First-principles data

Compound	Space group	Method	Result
BaYBr5	C2/c	r2SCAN+rVV10	average volume per atom 34.8 Å^3/atom
Mg2NbIr3	Cmmm	r2SCAN meta-GGA	worst-axis ρ_0λ 107 ×10⁻¹⁶ Ω m²
Cu2Au3Zn3	P-62m	r2SCAN meta-GGA	average net Bader charge per Cu atom 0.17 e; average net Bader charge per Au atom -0.61 e; average net Bader charge per Zn atom 0.50 e
Y2O2(SeO4)	I41/acd	r2SCAN meta-GGA	Y 4d orbital occupancy per atom 1.2; band center ε_4d − E_VBM of occupied Y states -2.29 eV; Se 4p orbital occupancy per atom 1.4; band center ε_4p − E_VBM of occupied Se states -6.53 eV; O 2p orbital occupancy per atom 4.9; band center ε_2p − E_VBM of occupied O states -2.52 eV
Ba2Al2Bi3	C2/m	r2SCAN+rVV10	average volume per atom 34.9 Å^3/atom
Rb5Cl2F3	C2/m	r2SCAN+rVV10	energy separation ΔE to the next valence band 0.01 eV
YZr2Zn9	R-3m	r2SCAN meta-GGA	principal EFG component V_zz at the Y site -1.01 ×10²¹ V/m²; (V_xx − V_yy)/V_zz at the Y site 0.00; principal EFG component V_zz at the Zr site 1.79 ×10²¹ V/m²; (V_xx − V_yy)/V_zz at the Zr site 0.00; Zr quadrupolar coupling magnitude 7.61 MHz; highest Zr NQR frequency 2.28 MHz
CaNiCu	Cm	r2SCAN meta-GGA	plasma energy ħω_p 3.99 eV; rms band velocity at the Fermi level 4.40 ×10⁵ m/s; bulk resistivity × electron mean free path 14.8 ×10⁻¹⁶ Ω m²; smallest intraband plasma frequency 2.97 eV; maximum Drude plasma frequency 4.68 eV; ρ × λ (best axis) 11.2 ×10⁻¹⁶ Ω m²
CaV2O4	P21/m	r2SCAN+U	magnetic moment per atom 0.00 μB per atom
Mn6FePt	P4/mmm	r2SCAN meta-GGA	principal EFG component V_zz at the Fe site 4.94 ×10²¹ V/m²; (V_xx − V_yy)/V_zz at the Fe site 0.00
Ra2ScUO6	Fm-3m	r2SCAN+U	formation energy -3.55 eV atom⁻¹
Co5Ni2	C2/m	r2SCAN meta-GGA	stiffness coefficient c44 144 GPa; stiffness coefficient c55 83.5 GPa; stiffness coefficient c66 156 GPa; stiffness coefficient c15 -61.5 GPa; stiffness coefficient c25 9.9 GPa; stiffness coefficient c35 55.2 GPa
Y4Ir3	R-3m	r2SCAN meta-GGA	yttrium 4d density of states at the Fermi energy per eV per yttrium atom 0.47; iridium 5d density of states at the Fermi energy per eV per iridium atom 0.13
Rb2YbCuCl6	Fm-3m	r2SCAN+rVV10	magnetic moment at the Yb site 0.61 μB; magnetic moment at the Cu site 0.28 μB
Cs2CuScI6	Fm-3m	r2SCAN + SOC	spin-orbit-induced spin splitting in the valence band 0.00 meV; VB spin-splitting coefficient α 0.00 eV Å; energy separation of the spin-split conduction bands 0.00 meV; conduction band spin splitting parameter α_c 0.00 eV Å
LaBr2F	R3m	r2SCAN+rVV10	electron effective mass m_n* (density of states) 16 m0; effective conduction band density of states (300 K) 1.7e+21 per cm³; spacing of the two lowest CBs 0.04 eV; hole effective mass 1.1 m0; hole density-of-states effective mass 1.5 m0; effective DOS N_v (T = 300 K) 4.7e+19 per cm³
Rb2CoO3	Cmce	r2SCAN+U	average volume per atom 19.0 Å^3/atom
Ti3Zn	I4/mmm	r2SCAN meta-GGA	formation energy -0.11 eV atom⁻¹
Ca2Ni2RhGe2	Pmma	r2SCAN meta-GGA	formation energy -0.58 eV atom⁻¹
CuBSe2	Pna21	r2SCAN shifted to the HSE06 gap	index of refraction along a at a wavelength of 589 nm 3.01; refractive index along the b axis at 589 nm 2.93; refractive index n in the crystallographic c direction at λ = 589 nm 3.04
lithium cobalt phosphate	C2/c	r2SCAN+U	Co quadrupolar coupling magnitude 84.8 MHz; highest Co NQR frequency 16.2 MHz; principal EFG component V_zz at the P site -1.16 ×10²¹ V/m²; (V_xx − V_yy)/V_zz at the P site 0.94
Sc4Mg3Co	P4/mmm	r2SCAN meta-GGA	compression modulus 57 GPa
K2MoO3S	C2/m	r2SCAN meta-GGA	S 3p orbital occupancy per atom 4.8; band center ε_3p − E_VBM of occupied S states -1.00 eV
AcHAt2	R3m	r2SCAN+rVV10	Ac 6d orbital occupancy per atom 1.9; band center ε_6d − E_VBM of occupied Ac states -1.79 eV; Ac 5f orbital occupancy per atom 0.4; band center ε_5f − E_VBM of occupied Ac states -0.91 eV; H 1s orbital occupancy per atom 1.1; band center ε_1s − E_VBM of occupied H states -1.59 eV